Computed values

We ran PBEsol on tetragonal Na2Mg2AsSb in P4mm, #99 and found that its CBM effective mass is 0.14 mₑ.
We ran MGGAC on monoclinic Ag2CuGaF6 in C2/m, #12 and found that its CBM effective mass is 0.92 mₑ.
When Rb6Te2SeS in P3 is calculated with MN15-L, the CBM effective mass is 0.33 mₑ.
When tetragonal SrCaSn2N4 in P4mm, #99 is calculated with PBEsol, the CBM effective mass is 0.17 mₑ.
We ran r2SCAN+rVV10 on monoclinic Lu3CuAg2O6 in C2/m, #12 and found that its CBM effective mass is 0.57 mₑ.
When monoclinic LuAsS2 in Cm, #8 is calculated with mTASK, the CBM effective mass is 0.47 mₑ.
We ran rVV10 on monoclinic In2Al2SSe3 in Cm, #8 and found that its CBM effective mass is 0.15 mₑ.
When AgBS2 in C2/c is calculated with PBEsol+D3(BJ), the CBM effective mass is 0.72 mₑ.
When rhombohedral Li4Ge4AsP3 in R3m, #160 is calculated with PBEsol, the CBM effective mass is 0.31 mₑ.
When CsRbK2CdAs2 in R3m is calculated with HSE06, the CBM effective mass is 0.27 mₑ.
When Ca3SeO6 in R-3 is calculated with PBEsol, the CBM effective mass is 0.68 mₑ.
We ran PBEsol on NaCaP in P4/nmm and found that its CBM effective mass is 0.24 mₑ.
When trigonal NaIrTe2 in P-3m1, #164 is calculated with PBEsol+SOC, the CBM effective mass is 0.22 mₑ.
When orthorhombic Cu3VS2Te2 in Cmm2, #35 is calculated with PBEsol, the CBM effective mass is 1.27 mₑ.
When monoclinic HfZrSn2O8 in C2, #5 is calculated with PBEsol, the CBM effective mass is 0.42 mₑ.
When ScZn2BiO6 in R3 is calculated with r2SCAN+D3(BJ)-ATM, the CBM effective mass is 0.36 mₑ.
We ran TASK on AgScSe2 in I-42d and found that its CBM effective mass is 1.27 mₑ.
When tetragonal Cu2GaAlSe4 in I-42m, #121 is calculated with r2SCAN+D4+SOC, the CBM effective mass is 0.12 mₑ.
When rhombohedral NaYIn2Cl6 in R3, #146 is calculated with HSE06 (remark: doubtful), the CBM effective mass is 0.69 mₑ.
When rhombohedral KNO3 in R3m, #160 is calculated with r2SCAN+D3(BJ), the CBM effective mass is 2.94 mₑ.
We ran rVV10 on monoclinic MgPb2I6 in C2/m, #12 and found that its CBM effective mass is 0.37 mₑ.
We ran r²SCAN on tetragonal CuAgZnSiSe4 in I-4, #82 and found that its CBM effective mass is 0.12 mₑ.
When AgGaI4 in I-4 is calculated with r²SCAN (remark: doubtful), the CBM effective mass is 0.58 mₑ.
We ran r2SCAN+rVV10 on rhombohedral Mg5Sn3Se8 in R-3m, #166 and found that its CBM effective mass is 0.23 mₑ.
We ran r²SCAN on Ge3N2O3 in Cmcm and found that its CBM effective mass is 0.23 mₑ.
When tetragonal CsMg4As3 in P4/mmm, #123 is calculated with PBEsol, the CBM effective mass is 0.34 mₑ.
We ran r²SCAN on trigonal AlInWO6 in P312, #149 and found that its CBM effective mass is 1.09 mₑ.
When monoclinic LuCuSnS3 in P2_1/m, #11 is calculated with r²SCAN, the CBM effective mass is 0.51 mₑ.
We ran PBEsol on orthorhombic SrAgAsO4 in Cmcm, #63 and found that its CBM effective mass is 0.36 mₑ.
When rhombohedral BeCd2Zn5Se8 in R3m, #160 is calculated with r²SCAN, the CBM effective mass is 0.13 mₑ.
When trigonal LaPbSbO6 in P312, #149 is calculated with BLYP, the CBM effective mass is 0.51 mₑ.
We ran HSE06 on cubic Ba2AgAs in Fm-3m, #225 and found that its CBM effective mass is 0.14 mₑ.